Compound, Symmetry, Functional, Bulk modulus [GPa], measured
scandium vanadium boride ScVB₄, #191, DFT-r2SCAN, 240, -
nickel zirconium sulfide Ni₃Zr₄S₈, #8, DFT-r2SCAN, 97, -
Tm-Ni-Al compound TmNi₂Al₃, #191, DFT-PBE, 117, -
Os2TaAl, Fm-3m, DFT-r2SCAN, 291, -
CsTa(BO₃)₂, #166, DFT-r2SCAN, 65, -
lithium tantalum oxide LiTaO₃, #62, DFT-r2SCAN, 88, "LiTaO3 (R3c): bulk modulus = 124.6 GPa (single crystal, 298 K, constant E, Reuss value from measured single-crystal elastic constants)"
Os-Pt compound Os₄Pt, #194, DFT-r2SCAN, 386, -
cesium manganese arsenide CsMn₄As₃, #123, DFT-r2SCAN, 34, -
WNi2Ir, I4/mmm, DFT-r2SCAN, 298, -
Zr₃Co₃Ge₃H₂, #189, DFT-r2SCAN, 172, -
half-Heusler ZrPdSn, -, DFT-r2SCAN, 129, -
Yb-Lu-Ga compound YbLuGa₄, #59, DFT-r2SCAN, 69, -
Hf-Ir-Ga compound HfIrGa₂, #63, DFT-r2SCAN, 167, -
titanium molybdenum carbide Ti₃Mo₂C₅, #166, DFT-PBE, 288, -
Ru-Os-Rh-Ir compound Ru₂OsRh₂Ir₃, #65, DFT-PBE, 324, -
LiThSi, I4/mmm, DFT-r2SCAN, 43, -
zinc cobalt sulfide ZnCo₂S₄, #227, DFT-r2SCAN, 117, -
lithium nickel arsenide Li₇Ni₂As₃, #156, DFT-r2SCAN, 66, -
ScB₂C, #55, DFT-PBE, 193, -
BaZrN2, P4/nmm, DFT-r2SCAN, 108, -
sodium molybdenum oxide NaMo₂O₄, #2, r²SCAN+rVV10, 109, -
europium ruthenium silicide EuRu₂Si₂, #139, DFT-PBE, 112, -
MgMnSi₂O₆, #15, r²SCAN+U, 105, -
lithium copper silicide Li₆CuSi₂, #156, DFT-PBE, 44, -